Crystal	Functional	Remark	Result
Ir3Y–a-HfO2 interface	r²SCAN	a learned potential made the glass; this method failed a lab check: effective work function on HfO₂	gate electrode EWF 3.985 eV
Pna21 MgSiN2(010) on I-42d CuInSe2(101)	r2SCAN+rVV10 with HSE06 band edges	-	valence-band offset (MgSiN2 minus CuInSe2) -1.41 eV; conduction-band offset (MgSiN2 minus CuInSe2) 3.44 eV
TaB2/SiGe(110) interface	r²SCAN	-	specific interfacial energy 1.02 J m⁻²
F-43m SiGe(110) on F-43m TbNiSb(110)	r2SCAN+rVV10	-	work of interfacial separation 2.03 J m⁻²; closest atomic contact across the interface 2.26 angstrom; potential step due to the interface dipole 1.40 eV
interface of MgSSe (93.75% Se) with InP grown on InP(110)	HSE06 + SOC	this method failed a lab check: barrier for electrons	conduction-band offset (InP minus MgS0.0625Se0.9375) -0.758 eV
cubic LaB6(111)/monoclinic CaGa4O7(110) interface	r2SCAN+rVV10	-	closest atomic contact across the interface 1.52 angstrom; potential step due to the interface dipole -0.11 eV
a-SiO0.44N1.04 deposited on 4H-SiC	r2SCAN with hybrid band edges	a learned potential made the glass	valence band offset (barrier for holes) 0.62 eV
Cmcm Zr3AlN(010) on P6/mmm MgB2(10-10)	r2SCAN+rVV10	-	work of interfacial separation 5.22 J m⁻²; closest atomic contact across the interface 2.17 angstrom; work function of Zr3AlN minus that of MgB2 -0.57 eV
cubic HfO2(110) with a wolframite InNbO4(010) overlayer	r2SCAN+rVV10 with HSE06 band edges	-	valence-band offset (InNbO4 minus HfO2) -0.95 eV; conduction-band offset (InNbO4 minus HfO2) -1.51 eV
cubic AcH2(111)/tetragonal TiSb2(112) interface	r2SCAN+rVV10	-	work of interfacial separation 1.44 J m⁻²; closest atomic contact across the interface 3.00 angstrom; work function of AcH2 minus that of TiSb2 -2.20 eV
tetragonal Ba4Sb2O(001) with a rhombohedral Al2O3(11-23) overlayer	r2SCAN+rVV10 with HSE06 band edges	-	valence-band offset (Al2O3 minus Ba4Sb2O) -4.38 eV; conduction-band offset (Al2O3 minus Ba4Sb2O) 2.86 eV
Pt2SbTe2 homobilayer	r2SCAN+rVV10	-	kn 86.4 GPa/nm; interlayer sliding stiffness 49.3 GPa/nm; spacing between the closest atomic planes of the two layers 2.608 angstrom
a-P0.9Al0.1O2.4 deposited on GaN	r²SCAN	a learned potential made the glass	gate dielectric density 1.849 g/cm³; ε∞ of the gate dielectric 1.943
rhombohedral RbLuO2(10-11) with an orthorhombic Sr2Si(001) overlayer	r2SCAN+rVV10 with HSE06 band edges	-	valence-band offset (Sr2Si minus RbLuO2) 3.89 eV; conduction-band offset (Sr2Si minus RbLuO2) -0.48 eV
KTa0.25Nb0.75O3/LaGaO3 on K0.5Ag0.5NbO3(001)	a dielectric-dependent hybrid + SOC	-	valence-band offset (KTa0.25Nb0.75O3 minus LaGaO3) 0.094 eV; computed energy gap of KTa0.25Nb0.75O3 3.055 eV; computed energy gap of LaGaO3 5.556 eV
hexagonal InGaO3(10-12)/cubic InSb(110) interface	r2SCAN+rVV10	-	work of interfacial separation 0.87 J m⁻²; closest atomic contact across the interface 2.06 angstrom; potential step due to the interface dipole 1.38 eV
hexagonal NbSi2(10-11)/orthorhombic ZnSiN2(010) interface	r2SCAN+rVV10	this method failed a lab check: work of separation	work of interfacial separation 2.24 J m⁻²
cubic LaSe(100)/HfO2(001) [Pbca] interface	r2SCAN+rVV10	this method failed a lab check: work of separation	work of interfacial separation 1.40 J m⁻²
In(101) on CaMoO4(001) (scheelite structure)	r2SCAN+rVV10	this method failed a lab check: a work of adhesion's change between two substrates	work of separation (WoS) 0.36 J m⁻²; min(W_sep, 2γ_metal) 0.36 J m⁻²; equilibrium wetting angle θeq 108 deg
V3B2/GaN(0001) interface	r2SCAN with HSE06 band edges	this method failed its lab check	Ec − EF at the interface 1.17 eV; EF − Ev at the interface 1.98 eV
rhombohedral RbLuSe2(11-20) with a cubic KTaO3(110) overlayer	r2SCAN+rVV10 with HSE06 band edges	-	valence-band offset (KTaO3 minus RbLuSe2) -3.09 eV; conduction-band offset (KTaO3 minus RbLuSe2) -2.32 eV
RuAl(110) on YVO4(110) (zircon structure)	r2SCAN+rVV10	-	metal–substrate distance 1.63 angstrom
Ir(001)–Nb2O5(100) (B-type pentoxide type) interface	r2SCAN+rVV10	this method failed a lab check: a work of adhesion's change between two substrates	work of separation (WoS) 1.80 J m⁻²; min(W_sep, 2γ_metal) 1.80 J m⁻²; equilibrium wetting angle θeq 120 deg
orthorhombic Ti3B4(001)/c-BN(110) interface	r2SCAN+rVV10	-	closest atomic contact across the interface 2.01 angstrom; potential step due to the interface dipole -0.71 eV